{"formula": "rhombohedral SnSSe", "sg": "R3m, #160", "case": "neutral V_Sn center (site 2 of 2), 24-atom host supercell, chemical potentials taken from the elemental phases", "xc": "DFT-PBEsol", "energy of formation [eV]": 5.22}
{"formula": "B2 ScRu", "sg": "Pm-3m", "case": "(110) surface, 6.8 Å film", "xc": "DFT-PBEsol", "theoretical band gap [eV]": 0.00}
{"formula": "GeSiO4", "sg": "P21", "xc": "DFT-PBEsol", "theoretical maximum gap around the Fermi energy [eV]": 4.142, "theoretical energy gap between occupied and unoccupied states [eV]": 4.142}
{"formula": "monoclinic In3Al2GaN6", "sg": "Cm, #8", "xc": "DFT-PBEsol", "cell volume per atom [Å³ per atom]": 13.1}
{"formula": "trigonal GaP (gallium phosphide)", "sg": "P3m1, #156", "case": "Pb_Ga center, 1 of 18 replaced", "xc": "DFT (LDA)", "remark": "doubtful", "total spin magnetic moment of the cell [μ_B]": 0.482, "largest local spin magnetic moment μ_spin [μ_B]": 0.041}
{"formula": "orthorhombic ordered Cd0.5Hg0.5S(100) slab", "sg": "Pca21, #29", "case": "10.8 Å thick film", "xc": "DFT-PBE", "IP [eV]": 5.79}
{"formula": "hcp cadmium(0001) slab", "case": "16.9 Å thick film", "xc": "DFT-PBE", "density of states within about 0.2 eV of the Fermi energy [states/eV per atom]": 0.240}
{"formula": "rhombohedral ordered Ga0.5Al1.5O3", "sg": "R3, #146", "case": "neutral V_Al center (site 2 of 3), 40-atom host supercell, chemical potentials taken from the elemental phases", "xc": "MACE-MPA-0+D3(BJ) (machine-learned potential)", "energy of formation [eV]": 12.40}
{"formula": "trigonal ZrSeTe", "sg": "P3m1, #156", "case": "neutral V_Te center, 27-atom host supercell, chemical potentials taken from the elemental phases", "xc": "revTPSS", "remark": "doubtful: it includes the strain energy of another functional's geometry", "energy of formation [eV]": 2.41}
{"formula": "MoB2 (molybdenum diboride)", "case": "(11-20)-oriented film, ca. 11 Å thick, outermost molybdenum exchanged for tungsten", "xc": "rev-vdW-DF2", "theoretical band gap [eV]": 0.00}
{"formula": "Heusler Co2MnGa", "sg": "Fm-3m, #225", "case": "neutral V_Co center, 32-atom host supercell, chemical potentials taken from the elemental phases", "xc": "DFT (r2SCAN)", "remark": "doubtful: it includes the strain energy of another functional's geometry", "energy of formation [eV]": 1.12}
{"formula": "FeCo3", "sg": "Pmmm", "case": "(110) surface, 4.0 Å film", "xc": "DFT-PBE", "density of states within about 0.2 eV of the Fermi energy [states/eV per atom]": 1.011, "spin polarisation in the vicinity of the Fermi level [%]": -63.53, "largest local spin magnetic moment μ_spin [μ_B]": 2.643}